{"compound": "interstitial H near the interface of amorphous HfO2 on amorphous In3GaZn2O8", "system": "3.0 Å into the amorphous In3GaZn2O8 from interface 1, bonded to 1 O at charge +1, bonded to 2 O at charge -1", "method": "r2SCAN meta-GGA", "remark": "one site in one model; shallow levels aren't counted", "stable charge state q for any EF in the a-In₃GaZn₂O₈ gap [e]": 1}